First-principles data

compound & space group & functional & remark & HSE06 mean altermagnetic band splitting [eV] \\
\hline
FeF4 & P21/c & a test of r²SCAN+U's magnetic order (no splitting calculated) & - & 0.000 \\
ThCu$_{2}$O$_{4}$ & I4$_{1}$/a & a test of r²SCAN+U's magnetic order (no splitting calculated) & not an altermagnet & 0.000 \\
Cu$_{2}$O(SO$_{4}$) (copper(II) oxysulfate) & Fddd & HSE & - & 0.079 \\
K2CuMn2(SeH)Se3 & Aem2 & a study of an altermagnet's splitting in HSE06 (with r²SCAN's k-mesh correction) & from a coarse k-mesh & 0.047 \\
ZnFeVO4 & Imma & a test of r²SCAN+U's magnetic order (no splitting calculated) & not an altermagnet & 0.000 \\
Mn$_{2}$KAsTe & I4mm & HSE & - & 0.320 \\
Gd$_{2}$CuO$_{4}$ (gadolinium copper oxide) & I4/mmm & a test of r²SCAN+U's magnetic order (no splitting calculated) & not an altermagnet & 0.000 \\
Fe$_{11}$O$_{16}$ & P6$_{3}$mc & a test of r²SCAN+U's magnetic order (no splitting calculated) & not an altermagnet & 0.000 \\
Ti3O5 & C2/c & HSE & - & 0.096 \\
InMn$_{3}$Cs$_{3}$AsF$_{9}$ & C222 & HSE & - & 0.137 \\
Ti$_{5}$Cr$_{4}$Si$_{3}$O$_{20}$ & P1 & a test of r²SCAN+U's magnetic order (no splitting calculated) & not an altermagnet & 0.000 \\
Ti$_{2}$Fe$_{3}$Li$_{5}$O$_{10}$ & P1 & a test of r²SCAN+U's magnetic order (no splitting calculated) & - & 0.000 \\